{"formula": "Rb₂AgInF₆", "sg": "Fm3̄m", "case": "cell parameters taken from Cs₂AgInF₆", "xc": "HSE06@PBE", "calculated smallest direct gap [eV]": 3.706}
{"formula": "KCa₄AsO₃", "sg": "P6̄m2", "case": "(101̄0) in-plane biaxial strain of -1%", "xc": "MACE-MPA-0 (machine-learned potential)", "volume [Å³ per atom]": 23.9}
{"formula": "Hf2TiGeO8", "sg": "Cm", "xc": "r²SCAN", "remark": "doubtful", "hole mass (harmonic mean over directions) [m_e]": 5.066}
{"formula": "bismuth tungsten oxide", "sg": "Cmce", "case": "ε_[001] = -1%, uniaxial", "xc": "GGA-PBE", "calculated smallest direct gap [eV]": 0.935}
{"formula": "NiCo2Si6", "sg": "P-3m1", "case": "at 5 GPa", "xc": "GGA-PBE", "density of states within about 0.2 eV of the Fermi level [states/eV per atom]": 0.230}
{"formula": "merenskyite (palladium ditelluride)", "xc": "MACE-MPA-0 (machine-learned potential)", "lowest optical phonon at the zone centre (negative if imaginary) [cm⁻¹]": 63.95}
{"formula": "LuF3", "sg": "P-3m1", "case": "at 4 GPa", "xc": "r2SCAN+D4", "volume [Å³ per atom]": 12.7}
{"formula": "wurtzite cuprous iodide", "xc": "PBE+D3(BJ)", "energy relative to the zinc blende structure [meV/atom]": 2.97}
{"formula": "Ge₃Sn₃N₈", "sg": "R3̄m", "case": "+2% biaxial strain parallel to (112̄0), zero out-of-plane strain", "xc": "rSCAN", "mean electron mass [electron masses]": 0.12}
{"formula": "half-Heusler VNiAs", "sg": "F4̄3m", "xc": "GGA-PBEsol", "density of states within about 0.2 eV of the Fermi level [states/eV per atom]": 0.925, "mean Fermi velocity [10⁵ m/s]": 1.511, "spin polarisation near the Fermi level [%]": 70.53, "shear modulus (Hill average) [GPa]": 41.91, "Young's modulus (Hill average) [GPa]": 115.5, "elastic constant C11 [GPa]": 202.5}
{"formula": "Cr₂Nb₄C₃", "sg": "P3̄m1", "xc": "r²SCAN", "volume [Å³ per atom]": 12.9}
{"formula": "In₃AlO₆", "sg": "R32", "case": "ordered R3 structure with 38% unlike-atom pairs", "xc": "GGA-PBEsol", "volume [Å³ per atom]": 11.6}
{"formula": "Ti₃Nb₃Al₂C₄", "sg": "P3̄m1", "case": "(0001) in-plane biaxial strain of +3%", "xc": "GGA-PBEsol", "density of states within about 0.4 eV of the Fermi level [states/eV per atom]": 0.319, "energy relative to the unstrained cell [meV/atom]": 23.43, "mean in-plane stress, positive in tension [GPa]": 9.592}
{"formula": "WMoS4", "sg": "P-6m2", "xc": "PBE+D3(BJ)", "remark": "without LO-TO splitting", "top optical phonon [cm⁻¹]": 467}
{"formula": "nickel monosilicide", "sg": "Pmmn", "case": "at a pressure of 4 GPa", "xc": "GGA-PBEsol", "calculated band gap [eV]": 0.00, "observed": "NiSi (Pnma) at ambient pressure: band gap = 0 eV (metallic, no gap)"}
{"formula": "Sc3BN4", "sg": "Pm", "case": "at 3 GPa", "xc": "optB86b-vdW", "hole mass (harmonic mean over directions) [m_e]": 0.975}